Simulation summary

Within r2SCAN meta-GGA, a freestanding sheet of ordered PdTe0.5Se0.5S (in-plane strain: +2%, biaxial) (remark: doubtful) is found to have an electron affinity of 4.4 eV.

Within HSE06 hybrid DFT, a freestanding sheet of ordered GaSe0.5S0.5 (remark: doubtful) is found to have an electron affinity of 3.5 eV.

Within HSE06@PBE, a freestanding sheet of PtS4Se2Sn2 (in-plane strain: -0.8%, biaxial) is found to have an electron affinity of 4.6 eV.

Within r2SCAN meta-GGA, a freestanding sheet of CdMoO6Te is found to have an electron affinity of 4.7 eV.

A sheet of AsSbSeTe2 was studied in r2SCAN meta-GGA (remark: doubtful), where its electron affinity equals 4.9 eV.

Within DFT (PBE), a sheet of WS2 (-0.8% biaxial strain in its plane) is found to have an electron affinity of 3.8 eV.

Within r2SCAN meta-GGA, a freestanding sheet of S8Sn3Zr (uniaxial strain of -0.75% in the sheet plane, transverse to the shortest primitive vector) is found to have an electron affinity of 5.9 eV.

Within DFT (PBE), a freestanding sheet of HfS8Sn3 (in-plane strain: +2%, biaxial) is found to have an electron affinity of 6.0 eV.

Within PBEsol0, a freestanding sheet of S2Sn (uniaxial strain ε_xx = +2%, x ∥ shortest lattice vector) is found to have an electron affinity of 4.8 eV.

A freestanding sheet of BiSbSe3 (in-plane strain: +1.2%, biaxial) was studied in HSE06 hybrid DFT (remark: doubtful), where its electron affinity equals 5.2 eV.

A freestanding sheet of InSbSeTe2 (using the BiSbSeTe2 cell parameters) was studied in revTPSS (remark: doubtful), where its electron affinity equals 4.5 eV.

A sheet of SnGeSSe (+1% uniaxial strain along a shortest lattice vector) was studied in DFT (PBEsol) (remark: doubtful: the k-points may have missed a band edge, or a crossing of bands), where its electron affinity equals 3.7 eV.